Calculated properties

- rocksalt NbC: RPBE (remark: the same as its TO mode, since it is a metal in this method) LO phonon at Γ 505 cm⁻¹
- CdO in Fm-3m: PBE0 lattice constant a 4.704 Å [measured: a = 4.72 Å (rock salt, X-ray diffraction)]
- CsLaP4O12 in #4: rev-vdW-DF2 lattice constant a 7.252 Å, lattice constant b 9.335 Å, lattice constant c 8.854 Å, cell angle β 99.40 degrees
- BaMn2P2 in #139: r²SCANh calculated least direct gap 1.33 eV